Simulation summary

Formula  Symmetry  System  Theory  Remark  Surface energy [J/m2]
As4Te4  P21/c, No. 14  (12-1) facet  r²SCAN+rVV10  -  0.25
TbNiAl  P-62m  (20-21) surface, no spin  r2SCAN  -  1.47
CrSi15N32  R-3, No. 148  (3-2-12) facet  r2SCAN  may be polar  2.99
La5Ge4  Pnma  (100) surface  r2SCAN  -  0.91